Simulation summary

* TaC [P63/mmc], (10-10) surface: r2SCAN meta-GGA workfunction 3.78 eV; vs measured: TaC (Fm-3m): work function 3.93 eV (298 K)
* tetragonal MgHg2 [I4/mmm], (211) face: r2SCAN meta-GGA workfunction 4.02 eV
* Ca2ReC2 [Pnma], (011) surface: r2SCAN meta-GGA workfunction 1.72 eV
* Ba2ScIrO6 [Fm-3m], (111) surface: r2SCAN meta-GGA workfunction 2.04 eV
* hexagonal Re2C [P63/mmc], (20-23) face: r2SCAN meta-GGA workfunction 4.95 eV
* cubic TiNiZn2 [Fm-3m], (110) face, ISPIN = 1: r2SCAN meta-GGA workfunction 4.48 eV
* CdIn [P4/mmm], (100) surface: r2SCAN+rVV10 workfunction 4.11 eV
* hexagonal BaSrV2O6 [P63/mmc], (10-10) face: r2SCAN meta-GGA workfunction 2.48 eV